DFT results

Formula, Symmetry, System, Method, Calculated band gap E_g [eV], observed
PdCuZn, I4mm, on the lattice of PdAuZn, PBEsol+DMFT, 0.0, -
Sc2PtAg, P4/mmm, -, HSE12s, 0.0, -
Ag2HgGeSSe3, Cm, +1% biaxial strain in the (001) plane, HSE12s, 0.8, -
AlGe2Sb, I-42d, -, QSGW, 0.9, -
RaAs2O6, P-31m, -, TASK, 5.0, -
A15 Ti3Ir, Pm-3n, -, LDA, 0.0, "band gap 0 eV (A15, a metal, no gap)"
Rb2KAu3Sb2, R-3m, at 2 GPa, r2SCAN-L, 1.2, -
Sc3Pd2Au, P4/mmm, on the lattice of Sc3Pd2Cu, HSE03, 0.0, -
RbNaMgO2, C2/c, at 5 GPa, HSE, 4.7, -
AsSeCl, P2_1/m, -, optB88-vdW, 1.0, -
wurtzite AlAs, P63mc, -1.2% uniaxial strain along [0001], GGA-PBEsol, 1.6, unstrained AlAs (F-43m): band gap 2.16 eV (298 K)
RhPtAl2, P4/mmm, -, HSE, 0.0, -